At the rev-vdW-DF2 level, the reaction AlH(CH3)2* → Al(CH3)2* + H* on Al-terminated RuAl(100) precovered with 1.9 tmm per nm² (1.07 nm² cell, tmm: trimethylenemethane) shows an Al-H separation at the saddle point for the dissociating bond of 2.32 Å, an imaginary frequency of the transition state (magnitude, rigid slab) of 1028 cm^-1, a net Bader charge of the adsorbate at the transition state of -0.51 e and a zero-point energy correction to the forward activation energy of -0.09 eV.